r2SCAN meta-GGA predicts that Pd₅Pt₆Co in Cmmm (using the CoPt₆Ni₅ cell parameters) has an electronic density of states near the Fermi level (within about 0.4 eV) of 1.101 states/eV per atom, a spin polarisation near the Fermi level of -11.92 % and a largest atomic spin magnetic moment of 2.122 μ_B.
GLLB-SC predicts that Ag₂InYBa₂S₂Se₄ in C2/m (uniaxially strained by +1.5% along [100], zero transverse strain) has a computed minimum vertical band gap of 1.580 eV.
r2SCAN meta-GGA gives SnSiO4 in Cc a computed energy gap of 3.7 eV.
PET-MAD-S 1.6 (machine-learned potential) predicts that TaCuF₆ in P4₂/mcm (using the NaTaF₆ cell parameters) has an elastic constant C11 of 61.99 GPa, an elastic constant C12 of 24.08 GPa, an elastic constant C13 of 23.42 GPa, an elastic constant C33 of 55.66 GPa and an elastic constant C44 of -2.14 GPa.
MS-PBEl predicts that CrCuRbTe₂ in I4̄m2 (remark: doubtful: it includes the strain energy of another functional's geometry) has an E_f of -0.4 eV/atom.
DFT (PBEsol) predicts that SnMgF₆ in P3̄1c has a conduction-band effective mass of 0.62 m_e.
DFT (PBEsol) predicts that MgCd3STe3 in R3m has a min. optical phonon freq. at Γ (imag. as negative) of 23.80 cm-1.
GLLB-SC gives AgScCa₂S₄ in P2/m a directionally averaged hole effective mass (harmonic mean) of 0.664 m_e.
r2SCAN meta-GGA gives C₂₀H₁₄MnS₁₀ in P1̄ (remark: doubtful: the gap is so narrow that the bands may be crossed or inverted) a computed energy gap of 0.1 eV.
EAM (force field) predicts that W5Ni in Cmmm has a Voigt–Reuss–Hill shear modulus of 129.9 GPa, a Hill Young's modulus EH of 333.4 GPa, a Poisson's ratio νH in the Hill approximation of 0.284, a speed of sound (longitudinal, polycrystalline) of 4.941 km/s, a vt (polycrystal) of 2.715 km/s and a Debye temperature from elastic constants of 362.5 K.
PET-OMat-S (machine-learned potential) gives NiAuF₆ in P3̄ a bulk modulus B0 of 24 GPa.
HSE06 hybrid DFT gives Sn₂Co₄CuMn in P4/mmm (remark: doubtful: the cell isn't fully relaxed) a net magnetization of 1.3 μB/atom.